Calculated properties

gallium(III) phosphide, at 1 GPa
functional: DFT (PBEsol)
cell length a: 5.417 angstrom
mass density: 4.207 g/cc
mean nearest-neighbor separation: 2.346 angstrom
shortest Ga nearest-neighbour distance: 2.346 angstrom
d_max from Ga to its first coordination shell: 2.346 angstrom
ΔV/V0: -1.132 %
experiment: GaP (cubic, F-43m) at ambient pressure: density 4.138 g/cm³ (300 K); GaP (sphalerite, F-43m) at ambient pressure: a = 5.436 Å (X-ray diffraction)